β-Si3N4 (space group P63/m), P on N's site, charge +2, C3 symmetry, atom: the defect's P, with 1 N and 3 Si as neighbours by r2SCAN => on-site force constant along the stiffest axis (all other atoms fixed) 29.3 eV/Å², middle eigenvalue of the on-site force-constant matrix with all other atoms held fixed 29.3 eV/Å², smallest eigenvalue of the on-site force-constant matrix with all other atoms held fixed 17.2 eV/Å²
diamond cubic Si, fluorine–aluminum defect pair (Fᵢ–Al(Si)), charge 0, C1 symmetry, atom: the defect's Al, with 1 F and 3 Si as neighbours by r2SCAN => on-site force constant along the stiffest axis (all other atoms fixed) 13.9 eV/Å², middle eigenvalue of the on-site force-constant matrix with all other atoms held fixed 13.5 eV/Å², smallest eigenvalue of the on-site force-constant matrix with all other atoms held fixed 13.1 eV/Å²
baddeleyite-type HfO₂, nitrogen–nitrogen defect pair (N(O)–N(O)), charge +3, at a 3-fold site of O, C1 symmetry, atom: one of the defect's two N, with 1 N and 3 Hf as neighbours by r2SCAN => on-site force constant along the stiffest axis (all other atoms fixed) 92.0 eV/Å², middle eigenvalue of the on-site force-constant matrix with all other atoms held fixed 10.0 eV/Å², smallest eigenvalue of the on-site force-constant matrix with all other atoms held fixed 5.00 eV/Å²
2H-WSe₂, hydrogen–vacancy defect pair (Hᵢ–V(W)), 2H polytype, at the measured lattice, charge -1, C2v symmetry, atom: the defect's H, with 2 W as neighbours by r2SCAN (remark: the ground state's spin is unsure; may depend on the cell's size and k-points) => on-site force constant along the stiffest axis (all other atoms fixed) 6.08 eV/Å², middle eigenvalue of the on-site force-constant matrix with all other atoms held fixed 5.82 eV/Å², smallest eigenvalue of the on-site force-constant matrix with all other atoms held fixed 2.35 eV/Å², harmonic ZPE(H) − ZPE(D) 60 meV